Simulation summary

compound & space group & theory & result & experimental value \\
\hline
O15 Ra4 Sr1 Zr5 & R3̄m & DFT (r2SCAN) & density ρ 7.43 g/cm3; energy above the lowest-energy combination of other phases 13 meV atom⁻¹; atomisation energy per atom 6.67 eV/atom & - \\
B2 O6 Sr3 & C2/m & DFT (r2SCAN) & density ρ 4.31 g/cm3; energy above the lowest-energy combination of other phases 49 meV atom⁻¹; atomisation energy per atom 6.21 eV/atom & - \\
Ba1 Br6 K2 & P1̄ & r2SCAN+rVV10 & density ρ 3.80 g/cm3; energy above the lowest-energy combination of other phases 41 meV atom⁻¹; atomisation energy per atom 3.15 eV/atom & - \\
As1 S1 Se2 & P1 & vdW-DF-cx & density ρ 4.21 g/cm3; energy above the lowest-energy combination of other phases 92 meV atom⁻¹ & - \\
Ca1 F6 Ni1 & R3̄ & DFT (r2SCAN) & density ρ 3.45 g/cm3; energy above the lowest-energy combination of other phases -95 meV atom⁻¹; atomisation energy per atom 4.15 eV/atom & - \\
weberite Sr₂Sb₂O₇ & - & DFT (r2SCAN) & density ρ 5.87 g/cm3; energy above the lowest-energy combination of other phases -52 meV atom⁻¹; atomisation energy per atom 4.93 eV/atom & - \\
Ag2 Cd1 S3 Si1 Te1 & Cm & r2SCAN+rVV10 & density ρ 5.07 g/cm3; energy above the lowest-energy combination of other phases 79 meV atom⁻¹; atomisation energy per atom 3.47 eV/atom & - \\
Mo3Co3N & Fd-3m & r2SCAN+rVV10 & density ρ 9.61 g/cm3; energy above the lowest-energy combination of other phases 9 meV atom⁻¹; atomisation energy per atom 5.56 eV/atom; electronic DOS g(EF) 0.64 per eV per atom & - \\
Gd1 Ni7 O12 & Im3̄ & DFT (r2SCAN) & density ρ 6.87 g/cm3; atomisation energy per atom 4.92 eV/atom; electronic DOS g(EF) 0.15 per eV per atom & - \\
rock-salt InAs & Fm-3m & DFT (r2SCAN) & density ρ 6.86 g/cm3; energy above the lowest-energy combination of other phases 241 meV atom⁻¹; atomisation energy per atom 2.78 eV/atom; electronic DOS g(EF) 0.58 per eV per atom & InAs (cubic, F-43m): density = 5.667 g/cm³ (300 K); InAs (zinc blende, F-43m): cohesive energy = 549 kJ/mol \\
Mn1 O7 P2 Sr1 & P2₁/c & r2SCAN+U & density ρ 3.62 g/cm3; energy above the lowest-energy combination of other phases -7 meV atom⁻¹ & - \\
Bi1 Sb1 Si2 Te6 & R3 & r2SCAN+rVV10 & density ρ 5.80 g/cm3; energy above the lowest-energy combination of other phases 0 meV atom⁻¹; atomisation energy per atom 3.18 eV/atom & - \\
Fe3Ni3Pt2 & Fmmm & DFT (r2SCAN) & density ρ 12.24 g/cm3; energy above the lowest-energy combination of other phases 12 meV atom⁻¹; atomisation energy per atom 5.15 eV/atom; electronic DOS g(EF) 0.57 per eV per atom & - \\
Cr3 Ni1 & Cmmm & DFT (r2SCAN) & density ρ 7.24 g/cm3; energy above the lowest-energy combination of other phases 68 meV atom⁻¹; atomisation energy per atom 3.71 eV/atom; electronic DOS g(EF) 0.68 per eV per atom & - \\
Cu4 Ge4 Zr3 & Immm & DFT (r2SCAN) & density ρ 7.86 g/cm3; energy above the lowest-energy combination of other phases 16 meV atom⁻¹; atomisation energy per atom 4.90 eV/atom; electronic DOS g(EF) 0.44 per eV per atom & - \\
monoclinic Li2ZrO3 & C2/c & DFT (r2SCAN) & density ρ 4.19 g/cm3; energy above the lowest-energy combination of other phases -18 meV atom⁻¹; atomisation energy per atom 5.85 eV/atom & density = 4150 kg/m³ (298 K, theoretical density) \\